Calculated properties

According to r²SCAN, Ga6AlAs6Sb (space group R3m) (+1.5% biaxial strain in the (11-20) plane) has an average volume per atom of 24 Å³ per atom. At the GGA-PBEsol level, FeNi3S4 (space group P-43m) shows an average volume per atom of 16 Å³ per atom. At the GGA-PBEsol level, Ti4InP3 (space group P63/mmc) shows an average volume per atom of 16 Å³ per atom. According to GGA-PBEsol, CuBaSeF (space group P4/nmm, #129) has an average volume per atom of 20 Å³ per atom. According to GGA-PBEsol, CdHf3C2 (space group P63/mmc, #194) has an average volume per atom of 16 Å³ per atom. According to DFT-LDA, ordered IrNiGe1.5Si0.5 (space group Pm, #6) (-1.5% biaxial strain parallel to (010)) has an average volume per atom of 14 Å³ per atom. At the HSE06+D3(BJ) level, C5H4N2Se2 (space group P21/m) shows an average volume per atom of 12 Å³ per atom. According to HSE, Zn8Pt (space group I4/mmm, #139) has an average volume per atom of 15 Å³ per atom.